With r2SCAN, we obtain for TaReIrAl [#216] a compression modulus of 275 GPa.
Calculations on Lu3HfV4O12 [#11] with r2SCAN yield a compression modulus of 192 GPa.
Calculations on the (110) surface of InPO4 [I41/amd] with r2SCAN yield a surface formation energy of 0.9 J m⁻².
Calculations on Be8Ge8BiP15 [P1] with r2SCAN yield a shear modulus of elasticity of 67 GPa and a Young's modulus of 160 GPa.
Calculations on the (110) surface of Cs8PdI6 [#139] with r2SCAN+rVV10 yield a surface formation energy of 0.2 J m⁻².
With r2SCAN, we obtain for a neutral O vacancy in PtTa2O7 [C2/c] a net moment change per monovacancy (ΔM_vac) of 0.00 μ_B.
Calculations on NdTaO4 [#14] with a learned potential, on slabs that it relaxed and DFT didn't yield a ⟨γ⟩_Wulff (MLIP-relaxed slabs, not DFT-relaxed) of 1.07 J m⁻², a Wulff area fraction of the main facet family from slabs relaxed with a machine-learning potential but not with DFT of 52 %, a flatness of the Wulff polyhedron based on surface slabs relaxed only with a machine-learned force field of 1.18, an elongation of the Wulff construction from slabs optimized with a machine learning interatomic potential but not with DFT of 1.47 and a sphericity Ψ of the Wulff construction from slabs optimized with a machine-learned interatomic potential and not with DFT of 0.88.
Calculations on Ca6Cd2As2S5 [#166] with r2SCAN yield a compression modulus of 58 GPa.
With r2SCAN, we obtain for the (11-20) surface of GaNb4S8 [#160] (remark: on (11−20), nearest to Nb and S) a final-state energy for CH4 dissociation onto adjacent sites (r2SCAN) of 0.93 eV.
Calculations on double perovskite Ba2ScTaO6 with r2SCAN yield a density of 7.09 g/cm^3, a decomposition energy ΔEd (compound minus competing phases) of -103 meV/atom and a cohesive energy (E_coh) of 6.81 eV atom⁻¹.
Calculations on the (21-31) surface of Sc2MoAl3 [R-3m] with r2SCAN yield a surface formation energy of 1.8 J m⁻².
Calculations on Ca3C12BrF [P3m1] with r2SCAN+rVV10, with faces that a learned potential relaxed and DFT didn't yield a formation energy of a 5 nm nanoparticle from MLIP-relaxed slabs (no DFT relaxation) of -0.514 eV atom⁻¹.